- alpha-GeTe (space group R3m), Fe on Ge's site: HSE (remark: a charge may not be stable; this method missed its lab check) highest stable charge 0.00 e, lowest stable charge -1 e
- greenockite (cadmium monosulfide), S-site F: DD-RSH-CAM (remark: this method missed its lab check) highest stable charge 1 e, lowest stable charge -1 e
- beta-Si3N4 (space group P63/m), Sc on Si's site: HSE (remark: a further charge may be stable; not checked against measurements) highest stable charge 0.00 e
- cubic Sc2O3 (space group Ia-3), interstitial Mg: r²SCAN with HSE06 band edges (remark: a lower state may be missing; the carriers may be the host's own; a further charge may be stable) highest stable charge 2 e, lowest stable charge 0.00 e
- 3C-carborundum (space group F-43m), Si-site Na: HSE (remark: a further charge may be stable) highest stable charge 0.00 e
- diamond cubic Si (space group Fd-3m), interstitial P: r²SCAN with HSE06 band edges (remark: a lower state may be missing) highest stable charge 1 e, lowest stable charge -1 e
- diarsenic triselenide (As2Se3) (space group C2/m), As-site C, at the 4i position with 3 Se nearest neighbours at 2.47 Å on average: HSE (remark: this method missed its lab check) highest stable charge 1 e, lowest stable charge -1 e
- YAl3N4 (space group Cm), Y-site Cu, ordered phase of the alloy: HSE (remark: a further charge may be stable; this method missed its lab check) highest stable charge 4 e, lowest stable charge -2 e
- B-ditantalum pentoxide, Pt at an interstitial site: HSE (remark: a lower state may be missing; a further charge may be stable; a charge may not be stable; the carriers may be the host's own; this method missed its lab check) highest stable charge 6 e
- hexagonal boron nitride, B-site Ag: r²SCAN+rVV10 with HSE06 band edges (remark: a further charge may be stable) highest stable charge 0.00 e, lowest stable charge -2 e
- 2H-WSe2 (space group P63/mmc), interstitial As: r²SCAN+rVV10 with HSE06 band edges (remark: a charge may not be stable; a lower state may be missing; a further charge may be stable) highest stable charge 2 e
- rutile tin(IV) oxide (space group P4_2/mnm), Cu at an interstitial site: HSE (remark: a lower state may be missing; this method missed its lab check) highest stable charge 2 e, lowest stable charge 0.00 e